Simulation summary

r2SCAN meta-GGA run on Ca8PdAu2 [C2/m] finished: width of the hyperbolic frequency range = 0.00 eV, mean imaginary part of the interband dielectric function from 800 to 2500 nm = 34
r2SCAN meta-GGA run on Ga3AgY4 [P4/mmm] finished: E_f = -0.58 eV atom⁻¹
r2SCAN meta-GGA run on MnCuSrSe3 [Cmcm] finished: avg. Bader charge (Sr) = 1.51 e, avg. Bader charge (Cu) = 0.38 e, avg. Bader charge (Mn) = 1.21 e, avg. Bader charge (Se) = -1.03 e
r2SCAN meta-GGA run on GaRuNi2Sc4 [R-3m] finished: G-modulus = 52.8 GPa, Young's modulus E = 137 GPa, negative ratio of transverse to axial strain = 0.30, density ρ = 5.84 g/cm³, incompressibility K = 112 GPa, universal anisotropy index (5G_V/G_R + K_V/K_R − 6) = 0.18
r2SCAN meta-GGA run on Sn12Pd4Ca [Im-3] finished: E_f = -0.29 eV atom⁻¹
r²SCAN+rVV10 run on C16H13NO2 [P-1] finished: E_f = -0.08 eV atom⁻¹
r²SCAN+U+rVV10 run on FeRu2(CO)6Cl6·3H2O [P-1] finished: J_s = 0.10 T
r²SCAN+U run on U4PaO10 [I4/m] finished: Pa-projected spin moment magnitude from a calculation with spin-orbit coupling = 0.17 μ_B, U-projected spin moment magnitude from a calculation with spin-orbit coupling = 1.76 μ_B, total spin moment (SOC included) = 8.53 μB per formula unit
r2SCAN meta-GGA run on YbPdSn2 [Cmcm] finished: ε_2 at 0.5 eV excluding the intraband (Drude) term = 78, ε_2 at 0.75 eV excluding the intraband (Drude) term = 48, ε_2 at 1 eV excluding the intraband (Drude) term = 27, ε_2 at 1.25 eV excluding the intraband (Drude) term = 22, ε_2 at 1.5 eV excluding the intraband (Drude) term = 20, ε_2 at 2 eV excluding the intraband (Drude) term = 18
r2SCAN meta-GGA run on Gd2CCl [R-3m], Gd-155 Moessbauer spectrometry finished: δ(Gd) relative to the SmPd3 source = 0.39 mm/s, Gd quadrupole coupling constant = 4.32 mm/s, electric field gradient V_zz at Gd = 9.81 ×10²¹ V/m², asymmetry parameter η of the Gd EFG tensor = 0.00
r2SCAN meta-GGA run on Pd5BaSi2 [Immm] finished: intensity reflection coefficient at 450 nm = 50 %, intensity reflection coefficient at 550 nm = 52 %, intensity reflection coefficient at 633 nm = 53 %, intensity reflection coefficient at 650 nm = 54 %
r²SCAN+rVV10 run on C4H5O4NS [P-1] finished: calculated band gap = 3.89 eV
r2SCAN meta-GGA run on Ti5Ge2Bi [I4/mcm] finished: elastic tensor component C11 = 257 GPa, elastic tensor component C12 = 65.1 GPa, elastic tensor component C13 = 83.0 GPa, elastic tensor component C33 = 174 GPa, elastic tensor component C44 = 70.4 GPa, elastic tensor component C66 = 74.6 GPa
HSE06 hybrid DFT run on HgTl2SiTe4 [I-42m] finished: calculated minimum direct band gap = 1.04 eV, calculated E_g (with SOC) = 0.77 eV, calculated SOC-corrected minimum direct gap = 0.82 eV
r²SCAN+rVV10 run on Na2PbCl6 [R-3] finished: lead 6s occupation number per atom = 1.3, DOS-weighted average of E − E_VBM over occupied Pb 6s states = -7.43 eV, lead 6p occupation number per atom = 1.7, chlorine 3p occupation number per atom = 5.5, DOS-weighted average of E − E_VBM over occupied Cl 3p states = -1.03 eV
r2SCAN meta-GGA run on Sc6GeP2Te3 [C2/m] finished: volume-specific absorption cross-section σ_abs/V of a small sphere in H₂O (400–700 nm) = 13 μm²/μm³, volume-specific absorption cross-section σ_abs/V of a small sphere in H₂O (700–1350 nm) = 6.2 μm²/μm³